Compound & Space group & System & experiment & Method & Remark & Electron affinity [eV] \\
\hline
monoclinic uranyl metaborate & #5 & 2D sheet, 1L nanosheet & - & HSE06+D3(BJ) & - & 4.31 \\
In3Al2P5 & C2 & (100) surface, 4.5 Å film & - & MS0 & - & 4.48 \\
InAl4N5 & I-4 & (100) surface, 7.1 Å film & - & MGGAC & - & 4.93 \\
trigonal In$_2$Ga$_2$PSb$_3$(11$\bar{2}$0) surface & #156 & 4.3 Å thick film & - & EV93 & - & 3.20 \\
Lu2Zr2O7 & C2/m & (110) surface, 16.3 Å film & - & HSE06 & - & 2.54 \\
triclinic Bi$_3$Sb$_3$S$_2$Te$_7$ & #1 & 2D sheet, 1L nanosheet & - & HSE06+D3 & doubtful & 4.09 \\
monoclinic Zr$_2$N$_2$O(010) surface & #12 & 8.5 Å thick film & - & LDA & - & 3.58 \\
monoclinic In$_5$P$_3$As$_2$(100) surface & #5 & 18.8 Å thick film & - & EV93 & - & 3.01 \\
monoclinic manganese gallate(110) surface & #12 & 14.3 Å thick film & - & r2SCAN+rVV10 & not the ground state & 3.86 \\
orthorhombic zinc orthostannate(110) surface & #65 & 4.8 Å thick film & Zn2SnO4 (Fd-3m): electron affinity 4.33 eV & PBEsol & - & 4.57 \\
monoclinic AuBiO$_2$(110) surface & #11 & 9.2 Å thick film & - & OFR2 & - & 4.15 \\
tetragonal RaBe$_2$P$_2$(100) surface & #139 & 9.4 Å thick film & - & HSE06 & - & 3.44 \\
ZrSnSe4 & Cmc21 & sheet, 2 layers & - & MS-PBEl & - & 4.05 \\
Ge$_2$SnF$_8$ & - & 2D sheet & - & HSE06 & - & 2.96 \\
YWN3 & C2/m & (010) surface, 5.3 Å film & - & HSE12s & - & 4.32 \\
beta-PbO2 & P42/mnm & (110) surface, 7.1 Å film & - & r2SCAN & - & 7.31 \\
tetragonal InAl$_4$P$_5$(100) surface & #82 & 13.1 Å thick film & - & AM05 & - & 4.23 \\
monoclinic Cs$_2$K$_2$OsO$_4$(010) surface & #12 & 12.8 Å thick film & - & r2SCAN & - & 1.99 \\
Ba2Ti3Se8 & C2/m & (110) surface, 19.8 Å film & - & TASK & - & 3.40 \\
tetragonal silver metaborate(110) surface & #122 & 4.9 Å thick film & - & TASK & - & 2.41 \\
SrRhF6 & R-3m & (11-20) surface, 7.2 Å film & - & r2SCAN & - & 7.22 \\
monoclinic Sn$_2$Te$_5$(100) surface & #12 & 17.5 Å thick film & - & r2SCAN & - & 3.97 \\
monoclinic lanthanum indate(010) surface & #11 & 6.1 Å thick film & - & HSE06 & - & 2.12 \\
GdS2 & P21/c & (001) surface, 11.6 Å film & - & HSE06 & - & 3.64 \\